First-principles data

TbMnAsTe (space group Pmmn) / r2SCAN+rVV10 / theoretical density 6.93 g/cm^3 / formation energy with respect to competing phases 37 meV per atom
Mn2InCrS6 (space group C2/m) / r2SCAN+rVV10 / theoretical density 4.03 g/cm^3 / atomisation energy per atom 4.05 eV atom⁻¹ / DOS at EF 0.253 per eV per atom
copper indium antimonide (Cu3In2Sb4) (space group I4/mcm) / r2SCAN+rVV10 / theoretical density 8.09 g/cm^3 / formation energy with respect to competing phases 246 meV per atom / atomisation energy per atom 3.05 eV atom⁻¹ / DOS at EF 0.40 per eV per atom
Fe2O(PO4) (space group I41md) / r2SCAN+U / theoretical density 4.11 g/cm^3 / formation energy with respect to competing phases 3 meV per atom [experimental value: Fe2O(PO4) (Pnma): density 4.18 g/cm³ (single crystal, direct density measurement)]